monoclinic Sc$_{2}$Pd$_{4}$ZnIn [C2, no. 5]
functional: r2SCAN
density: 8.655 g/cm³
mean distance to the nearest neighbour: 2.736 Å
lattice constant a: 7.892 Å
lattice constant b: 13.62 Å
lattice constant c: 7.912 Å
β of the conventional cell: 109.7 °

monoclinic Mg$_{2}$Ta$_{3}$O$_{8}$ [C2/m, no. 12]
functional: r2SCAN
density: 7.806 g/cm³
mean distance to the nearest neighbour: 2.018 Å
lattice constant a: 10.92 Å
lattice constant b: 5.994 Å
lattice constant c: 5.066 Å
β of the conventional cell: 112.6 °

hexagonal FeS [P-6m2, no. 187]
functional: PBEsol
remark: not the ground state
density: 5.739 g/cm³
mean distance to the nearest neighbour: 2.344 Å
lattice constant a: 3.153 Å
lattice constant c: 2.953 Å
mean distance from the Fe site to its 6 nearest neighbours: 2.344 Å
experimental value: FeS (troilite, P-62c): density 4.7 g/cm³ (specific gravity of mineral)

orthorhombic Ta$_{3}$W$_{2}$Co [Cmmm, no. 65]
functional: PBEsol
density: 16.98 g/cm³
mean distance to the nearest neighbour: 2.721 Å
lattice constant a: 4.494 Å
lattice constant b: 13.48 Å
lattice constant c: 6.260 Å
mean distance from the Co site to its 8 nearest neighbours: 2.718 Å

monoclinic Ag$_{4}$Au$_{5}$Mn [P2/m, no. 10]
functional: r2SCAN
remark: not the ground state
density: 14.17 g/cm³
mean distance to the nearest neighbour: 2.828 Å
lattice constant a: 7.044 Å
lattice constant b: 2.972 Å
lattice constant c: 8.495 Å
β of the conventional cell: 104.2 °

tetragonal HfFeIr$_{2}$Co$_{2}$Al$_{2}$ [P-4m2, no. 115]
functional: PBEsol
density: 12.20 g/cm³
mean distance to the nearest neighbour: 2.559 Å
lattice constant a: 4.227 Å
lattice constant c: 6.022 Å
mean distance from the Fe site to its 8 nearest neighbours: 2.541 Å

monoclinic Ti$_{4}$AsSb$_{2}$Bi [P2/m, no. 10]
functional: PBEsol
density: 7.324 g/cm³
mean distance to the nearest neighbour: 2.618 Å
lattice constant a: 6.693 Å
lattice constant b: 3.802 Å
lattice constant c: 6.782 Å
β of the conventional cell: 109.2 °

orthorhombic S [Cmcm, no. 63]
functional: HSE06+D3
density: 2.065 g/cm³
mean distance to the nearest neighbour: 1.861 Å
lattice constant a: 9.840 Å
lattice constant b: 5.450 Å
lattice constant c: 3.845 Å
mean distance from the S site to its first shell of neighbours: 1.861 Å
experimental value: S (α, orthorhombic, Fddd): density 2.09 g/cm³ (298 K)

orthorhombic SmYCo [Immm, no. 71]
functional: PBEsol
remark: doubtful
density: 6.767 g/cm³
mean distance to the nearest neighbour: 2.604 Å
lattice constant a: 3.674 Å
lattice constant b: 6.822 Å
lattice constant c: 11.68 Å
mean distance from the Sm site to its 2 nearest neighbours: 2.709 Å

trigonal Nb$_{4}$Al$_{2}$CN [P-31m, no. 162]
functional: r2SCAN
density: 6.549 g/cm³
mean distance to the nearest neighbour: 2.342 Å
lattice constant a: 5.333 Å
lattice constant c: 13.94 Å
mean distance from the Nb site to its 3 nearest neighbours: 2.175 Å

tetragonal WRu$_{4}$ [I4/m, no. 87]
functional: r2SCAN
density: 13.93 g/cm³
mean distance to the nearest neighbour: 2.654 Å
lattice constant a: 6.064 Å
lattice constant c: 3.814 Å
mean distance from the Ru site to its 12 nearest neighbours: 2.704 Å

monoclinic PtSeS [Pm, no. 6], Pm ordered phase, 50% dissimilar pairs
functional: HSE06+D3
density: 8.290 g/cm³
mean distance to the nearest neighbour: 2.412 Å
lattice constant a: 6.248 Å
lattice constant b: 3.606 Å
lattice constant c: 11.09 Å
β of the conventional cell: 101.0 °

MnFeCoNi [Pmmm]
functional: PBEsol
density: 8.983 g/cm³
mean distance to the nearest neighbour: 2.459 Å
lattice constant a: 3.465 Å
lattice constant b: 3.489 Å
lattice constant c: 3.493 Å
mean distance from the Co site to its 12 nearest neighbours: 2.462 Å

monoclinic BaCdGeS$_{4}$ [P2$_{1}$/m, no. 11]
functional: r2SCAN
density: 4.218 g/cm³
mean distance to the nearest neighbour: 2.393 Å
lattice constant a: 6.311 Å
lattice constant b: 6.951 Å
lattice constant c: 8.379 Å
β of the conventional cell: 105.1 °
experimental value: BaCdGeS4 (orthorhombic, Fdd2): density 3.96 g/cm³ (directly measured density)

trigonal Pr$_{2}$O$_{2}$Te [P-3m1, no. 164]
functional: PBEsol
density: 7.322 g/cm³
mean distance to the nearest neighbour: 2.507 Å
lattice constant a: 3.955 Å
lattice constant c: 7.392 Å
mean distance from the Te site to its 6 nearest neighbours: 3.206 Å

orthorhombic YCo$_{2}$Zn [Pmma, no. 51]
functional: r2SCAN
density: 6.903 g/cm³
mean distance to the nearest neighbour: 2.533 Å
lattice constant a: 4.889 Å
lattice constant b: 3.888 Å
lattice constant c: 6.887 Å
mean distance from the Co site to its first shell of neighbours: 2.549 Å